Computed values

DFT-PBE gives SeTe₅ (space group P1, triclinic) a theoretical electronic band gap of 0.27 eV.
DFT (LDA) gives P substituting for Se in MoSeTe (space group P-3m1) (1 in 8) (remark: doubtful: it includes the strain energy of another functional's geometry) a ΔE_sub of 0.95 eV.
DFT-PBEsol gives a Cd dopant on an Al site (site 3 of 4) in ordered Sc₀.₂₅Ga₀.₂₅Al₀.₅N (space group Pmm2, orthorhombic) (25% Cd) a theoretical occupied-unoccupied gap of 0.000 eV.
DFT-PBEsol gives WTiO4 (space group Pmn21) a lowest zone-center optical phonon frequency (negative if imaginary) of 110.8 cm^-1.
DFT (r2SCAN) gives C₅Hf₃N₃Nb₅ (space group Amm2, orthorhombic) an average distance between C and its 6 nearest neighbours of 2.246 Å.
DFT-PBE predicts that a 2D sheet of BrINi has a max. atomic spin moment ms of 1.300 μ_B.
PBE+D3(BJ) predicts that ordered PtS₀.₅SeTe₀.₅ (space group Pm, monoclinic) has a lattice constant a of 4.939 Å, a b of 3.792 Å, a unit-cell parameter c of 6.562 Å and a conventional unit cell angle β of 90.76 deg.
PBE+U predicts that the (010) surface of MgV2O6 (space group C2/m) (6.9 Å film) has an electron affinity of 4.46 eV.
DFT (r2SCAN) gives MgSnGeO5 (space group Amm2) an average electron effective mass of 0.30 m0.
DFT-PBE gives a (100)-oriented surface of B₂N₃Sc (space group C2/m, monoclinic) (5.3 Å film) a nearest-neighbor distance averaged over all atoms of 1.590 Å, a vertical distance between the film's topmost and bottommost nuclei of 3.337 Å and a shortest nearest-neighbor distance of 1.443 Å.
revTPSS gives Mg₅O₆Zn (space group C2/m, monoclinic) a theoretical largest Eg near the Fermi energy of 3.791 eV and a theoretical occupied-unoccupied gap of 3.791 eV.
rev-vdW-DF2 predicts that a (101)-oriented surface of Ba₃In₂O₆ (space group I4/mmm, tetragonal) (8.2 Å film) (remark: doubtful: it includes the strain energy of another functional's geometry) has a specific surface energy of 0.79 J/m2.
DFT (r2SCAN) predicts that AlN₂Y (space group R3m, rhombohedral) (remark: doubtful: it includes the strain energy of another functional's geometry) has a formation energy of -1.40 eV/atom.
DFT (r2SCAN) predicts that a (11-20)-oriented surface of AgRu (space group P-6m2, hexagonal) (4.0 Å film) has a mean density of states in a window of roughly ±0.2 eV centred on EF of 1.564 states/eV per atom.
DFT (r2SCAN) predicts that a (110) thin film of NbO (about 8 Å thick, with Ru for the outermost Nb) has a mean density of states in a window of roughly ±0.2 eV centred on EF of 0.628 states/eV per atom.
DFT-PBE gives a neutral Al interstitial in GaAl2As3 (space group P3m1) (36-atom cell) a maximum atomic displacement in the host lattice of 0.159 Å.
In experiments on NZr (cubic, Fm-3m), the density is 7.09 g/cm³ (298 K). DFT-PBEsol predicts that NZr (space group P6₃/mmc, hexagonal) has a lattice constant a of 3.171 Å, a unit-cell parameter c of 5.640 Å, a density of 7.117 g/cc, a nearest-neighbor distance averaged over all atoms of 2.311 Å and a shortest nearest-neighbor distance of 2.311 Å.
SevenNet-0 (machine-learned potential) predicts that LaO₁₂Sc₄Y₃ (space group Pm, monoclinic) has a LaScO₃–YScO₃ mixing energy (Pnma endmembers as reference) of 5.831 meV/atom.
SevenNet-l3i5 (machine-learned potential) predicts that TiAlGa2O6 (space group R3) has a bulk modulus B0 of 207 GPa.
optB88-vdW predicts that BiInS₃ (space group P2₁/m, monoclinic) (remark: doubtful: it includes the strain energy of another functional's geometry) has a formation energy of -0.59 eV/atom.
DFT-PBE predicts that a vanadium dopant on a W site in O₆ReW (space group P4/mmm, tetragonal) (1 in 4) has a mean density of states in a window of roughly ±0.4 eV centred on EF of 0.146 states/eV per atom.
DFT-PBEsol gives In substituting for Si (site 2 of 2) in Si3CO8 (space group C2) (1 in 12) a net μ_spin per cell of 1 μ_B and a max. atomic spin moment ms of 0.162 μ_B.
PET-OMat-S (machine-learned potential) gives a (001)-oriented surface of TaW₂ (space group Fmmm, orthorhombic) (6.8 Å film) a specific surface energy of 3.23 J/m2.
DFT-PBE predicts that a sheet of SnGeCr4Si2Se12 (remark: doubtful) has an electron affinity of 4.81 eV.